DFT results

1. Ba2 Ga3 Si1 Zn4 (No. 115): r²SCAN 4p-projected electron count per Ga site in the occupied bands 3.1, centre of gravity of the occupied Ga 4p states with respect to the Fermi energy -2.16 eV, 3p-projected electron count per Si site in the occupied bands 3.5, centre of gravity of the occupied Si 3p states with respect to the Fermi energy -2.61 eV
2. Bi1 Ca1 O6 Sb1 (No. 163): r2SCAN shifted to the HSE06 gap ordinary refractive index at 589 nm 2.02, refractive index n in the crystallographic c direction at λ = 589 nm 1.92
3. B4 Os3 Sc1 (No. 63): r²SCAN orbital-resolved DOS at EF for Sc 3d (eV⁻¹ per Sc atom) 0.076, orbital-resolved DOS at EF for Os 5d (eV⁻¹ per Os atom) 0.40, orbital-resolved DOS at EF for B 2p (eV⁻¹ per B atom) 0.052
4. Ag2 Ca3 (No. 127): r²SCAN nearest-neighbour spacing d(Ag–Ag) 2.90 angstrom, nearest-neighbour Ca–Ag distance 3.22 angstrom